First-principles data

## Na2H6SnSe6, two-dimensional structure
PBEsol+D3(BJ) results
conduction-band effective mass: 0.60 mₑ

## Ga4SeS3, two-dimensional structure, -1.6% in-plane uniaxial strain perpendicular to the shortest lattice vector
DFT-PBEsol results
conduction-band effective mass: 0.28 mₑ

## triclinic Mg4SnGeSi2N8 in P1, triclinic
revTPSS results
conduction-band effective mass: 0.27 mₑ

## rhombohedral InGaO3 in R-3, rhombohedral
DFT (LDA) results
conduction-band effective mass: 0.16 mₑ

## cubic RbGaO2 in Fd-3m, cubic, ε_biax = -1% in the (001) plane
DFT (LDA) results
conduction-band effective mass: 0.31 mₑ

## hexagonal HgZnS2 in P6_3mc, hexagonal
DFT-PBE results
conduction-band effective mass: 0.06 mₑ

## monoclinic AlInGa4As6 in Cm, monoclinic, ε_biax = +1.2% in the (001) plane
DFT-PBEsol results
conduction-band effective mass: 0.02 mₑ

## trigonal HgZn3S4 in P3m1, trigonal
WC results
conduction-band effective mass: 0.13 mₑ

## fluorite TiO2 in Fm-3m, cubic
DFT-PBEsol results
conduction-band effective mass: 0.66 mₑ
measured: TiO2 (anatase, I41/amd): electron mass = 1 m_e (approximate)

## Y2ScGaN4 in R-3m, -3% uniaxial strain along [1-100]
DFT-PBEsol results
remark: doubtful
conduction-band effective mass: 0.28 mₑ

## cubic Sr2TiMnO6 in Fm-3m, cubic
DFT-PBEsol results
remark: not the ground state; doubtful
conduction-band effective mass: 0.53 mₑ

## monoclinic CsHSO4, ε_[100] = -2.4%, uniaxial
DFT (LDA) results
conduction-band effective mass: 0.51 mₑ